chalcopyrite AuInTe2 by vdW-DF2 -> volume 38.2 Å³/atom